## NiSi in No. 225
GFN1-xTB (tight binding) results
relative energy vs. the Pnma polymorph: 171.1 meV/atom

## GeS in No. 194
PBEsol results
remark: doubtful: it includes the strain energy of another functional's geometry
relative energy vs. the Pnma polymorph: 119.7 meV/atom